When CdMgBr2I2 in No. 25 is calculated with HSE06@PBE, the theoretical widest gap near the Fermi level is 3.177 eV and the theoretical gap between filled and empty levels is 3.177 eV.
When InGaAl2P4 in No. 6 is calculated with HSE06@PBE, the theoretical widest gap near the Fermi level is 2.052 eV and the theoretical gap between filled and empty levels is 2.052 eV.
We ran DFT (r2SCAN) on Ga4TeSe2S in No. 156 and found that its theoretical widest gap near the Fermi level is 0.727 eV and its theoretical gap between filled and empty levels is 0.727 eV.
We ran PBE0@PBE on InAlN2 in P3m1 and found that its theoretical widest gap near the Fermi level is 2.726 eV and its theoretical gap between filled and empty levels is 2.726 eV. As measured, Al0.5In0.5N (alloy, wurtzite, P63mc) has an optical gap of 2.56 eV (film, sputtered on sapphire, degenerate n-type 10^20-10^21 cm-3, Burstein-Moss shifted).